Simulation summary

RPBE-D3//r2SCAN+rVV10 predicts that F2 on the clean bixbyite In2O3(111) surface (coverage 0.56 per nm², reacted: split into 2 × F (on In), 1 F-F bond opened) (remark: not checked against measurements; other products may be lower) has a reactive adsorption energy from the gas (negative if exothermic) of -3.38 eV. ωB97M-V//r2SCAN+rVV10 gives BF3 adsorbed on bare β-Si3N4(0001) (coverage 0.67 per nm², reacted: split into BF2 (on N and Si) and F (on Si), 1 B-F bond opened) (remark: not checked against measurements; the surface is metastable, as it has a lower form; other products may be lower) a reactive adsorption energy from the gas (negative if exothermic) of -4.38 eV. ωB97M-V//r2SCAN+rVV10 predicts that SiMe3Cl adsorbed on fluorinated monoclinic ZrO2(001), with 7.5 bridging F per nm² (coverage 0.93 per nm², reacted: split into SiC3H9 (on O) and Cl (on Zr), 1 Si-Cl bond opened) (remark: not checked against measurements; other products may be lower) has a reactive adsorption energy from the gas (negative if exothermic) of -1.49 eV. HSE06-D3//r2SCAN+rVV10 gives CoCp2 adsorbed on hydroxylated wurtzite ZnO(0001), with 5.6 bridging OH per nm² (coverage 0.92 per nm², reacted: split into CoC5H5 (on O) and C5H5 (on Zn), 5 Co-C bonds opened) (remark: not checked against measurements; the slab has an unscreened polarization field; other products may be lower) a reactive adsorption energy from the gas (negative if exothermic) of -1.97 eV. ωB97M-V//r2SCAN+rVV10 predicts that InMe3 adsorbed on GaN(10-10), with one OH on each top Ga and one H on each top N (coverage 1.01 per nm², reacted: split into InC2H7O (with OH from the surface, on O) and CH3 (on Ga), 1 In-C bond opened) (remark: not checked against measurements; other products may be lower) has a reactive adsorption energy from the gas (negative if exothermic) of -1.36 eV. r2SCAN+rVV10 predicts that Zr(NMe2)4 adsorbed on Ge(100)-(2×1), with one OH and one H on each dimer, and every OH on the same side of the row (coverage 0.78 per nm², reacted: ZrC8H25N4 (with H from the surface, on O)) (remark: not checked against measurements; other products may be lower) has a reactive adsorption energy from the gas (negative if exothermic) of -2.68 eV. rev-vdW-DF2//r2SCAN+rVV10 predicts that MoCl5 adsorbed on the clean β-Ga2O3(010) surface (coverage 0.73 per nm², reacted: split into MoCl3 (on O) and 2 × Cl (on Ga), 2 Mo-Cl bonds opened) (remark: not checked against measurements; the surface is metastable, as it has a lower form; other products may be lower) has a reactive adsorption energy from the gas (negative if exothermic) of -4.57 eV. r2SCAN+rVV10 gives CO2 adsorbed on amine-functionalized monoclinic HfO2(001) with bridging NH2 and bridging OH at 3.8 and 3.8 per nm², respectively (coverage 0.95 per nm², reacted: CH2NO2 (with NH2 from the surface, on Hf)) (remark: not checked against measurements; the surface is metastable, as it has a lower form; other products may be lower) a reactive adsorption energy from the gas (negative if exothermic) of -1.24 eV.